Computed values

Zr5SnSb2 (zirconium tin antimonide) [I4/mcm] by r²SCAN → N(E_F) 0.78 per eV per atom
LaMn5Ge3 (lanthanum manganese germanide) [Cmcm] by r²SCAN → N(E_F) 0.56 per eV per atom
HfZrGeC [P-6m2] by r²SCAN → N(E_F) 0.35 per eV per atom
intermetallic Mg2Rh2Ga3 [C2/m] by r²SCAN → N(E_F) 0.32 per eV per atom
HfV2Se6 (hafnium vanadium selenide) [C2/m] by r²SCAN+rVV10 → N(E_F) 0.27 per eV per atom
CeEuCo4Si4 [P4/mmm] by r²SCAN → N(E_F) 0.64 per eV per atom
Y2TaB6 (yttrium tantalum boride) [P6/mmm] by r²SCAN → N(E_F) 0.20 per eV per atom
intermetallic Hf2Rh3Ir3 [Pmmm] by r²SCAN → N(E_F) 0.72 per eV per atom